Simulation summary

(11-20) Pt5Pr surface [No. 191]; r2SCAN; specific surface energy: 1.73 J m⁻²
(1 0 1) PbBa2O3 surface [No. 2]; r2SCAN; specific surface energy: 0.35 J m⁻²
(0 0 1) In2CuKSe4 surface [No. 63]; r2SCAN+rVV10 (remark: perhaps lowered by a distortion); specific surface energy: 0.45 J m⁻²
(1 0 0) ZrB12 surface [No. 225]; r2SCAN; specific surface energy: 2.63 J m⁻²
(0 1 0) CdGeN2 surface [No. 26]; r2SCAN; specific surface energy: 1.16 J m⁻²
(0001) Ni25Si9 surface [No. 147], no spin; r2SCAN; specific surface energy: 2.25 J m⁻²
(0 1 3) Pt4Ba3Sb4 surface [No. 71]; r2SCAN+rVV10; specific surface energy: 0.85 J m⁻²
(3 2 1) Ce3Te4 surface [No. 220]; r2SCAN; specific surface energy: 0.52 J m⁻²
Ba2Mg7 [R-3m], (01-12) surface; r2SCAN+rVV10; specific surface energy: 0.67 J m⁻²
(0 0 1) Co6Mn5Ge surface [No. 71]; r2SCAN; specific surface energy: 2.15 J m⁻²
(0001) W2Ta5 surface [No. 166]; r2SCAN+rVV10; specific surface energy: 3.43 J m⁻²
(1 0 2) Zn2GeSiN4 surface [No. 4]; r2SCAN; specific surface energy: 1.98 J m⁻²
KCu2S3 [P21/c], (10-1) surface; r2SCAN (remark: may be polar); specific surface energy: 0.27 J m⁻²
(0 1 0) MgNa2Br2Cl2 surface [No. 65]; r2SCAN+rVV10; specific surface energy: 0.29 J m⁻²
Hg4SeS3 [Pmn21], (230) surface; r2SCAN+rVV10 (remark: perhaps lowered by a distortion); specific surface energy: 0.27 J m⁻²
Cu2ZnSnTe3Se [Cm], (010) surface; r2SCAN+rVV10; specific surface energy: 0.51 J m⁻²